Task: estimate the HSEsol result for Ta₄WMo (P4/mmm, tetragonal).
Answer: density of states within about 0.2 eV of the Fermi level 0.764 states/eV per atom

Q: What does r²SCAN give for NbPt₂Ag (P4/mmm, tetragonal)?
A: The density of states within about 0.2 eV of the Fermi level is 0.647 states/eV per atom, the mean Fermi velocity is 4.104 10⁵ m/s, the Drude plasma energy (mean over directions) is 4.588 eV, the Drude plasma energy (in the basal plane) is 4.174 eV, the Drude plasma energy (along c) is 5.320 eV and the resistivity times mean free path, ρλ (mean over directions) is 11.29 10⁻¹⁶ Ω m².

Task: estimate the WC result for TiMoSi₂ (Pmm2, orthorhombic).
Answer: density of states within about 0.2 eV of the Fermi level 0.457 states/eV per atom and mean Fermi velocity 5.230 10⁵ m/s

Task: estimate the r²SCAN result for EuTi₂Ir₂ (I4/mmm, tetragonal).
Answer: density of states within about 0.2 eV of the Fermi level 1.137 states/eV per atom, spin polarisation near the Fermi level 46.92 %, shear modulus (Hill average) 33.56 GPa, Young's modulus (Hill average) 93.01 GPa, elastic constant C11 164.6 GPa and elastic constant C12 128.1 GPa

Task: estimate the TPSS result for YAl₂ (P6/mmm, hexagonal) (-2% (0001) biaxial strain).
Answer: density of states within about 0.2 eV of the Fermi level 0.401 states/eV per atom, mean Fermi velocity 6.040 10⁵ m/s and mean in-plane stress, positive in tension -3.429 GPa

Task: estimate the GGA-PBEsol result for ZrTiNSe (R3m, rhombohedral).
Answer: density of states within about 0.2 eV of the Fermi level 0.562 states/eV per atom, mean Fermi velocity 4.078 10⁵ m/s, shear modulus (Hill average) 106.3 GPa, Young's modulus (Hill average) 264.6 GPa, elastic constant C11 293.1 GPa and elastic constant C12 85.89 GPa

Task: estimate the vdW-DF3-opt1 result for Sr₃CaMg₂ (P4/mmm, tetragonal).
Answer: density of states within about 0.2 eV of the Fermi level 0.994 states/eV per atom

Task: estimate the MS2 result for Ca2Ni3 (P-3m1) (on the lattice of Sr2Ni3).
Answer: density of states within about 0.2 eV of the Fermi level 0.825 states/eV per atom